With HSE, we obtain for a sheet of VPBr (-1% biaxial strain in its plane) (remark: doubtful: the run may have ended in a false, metastable or unconverged electronic or spin state) a magnetic moment of 0.33 μB/atom.
With DFT-LDA, we obtain for hexagonal ZrFe₆Ge₆ in P6/mmm (FM) a magnetic moment of 0.77 μB/atom.
With AM05, we obtain for LaCrO3 in Pm-3m (on the lattice of LaVO3) a magnetic moment of 0.60 μB/atom.
With GGA-PBE, we obtain for tetragonal Mg₂FeIr₅B₂ in P4/mbm a magnetic moment of 0.00 μB/atom.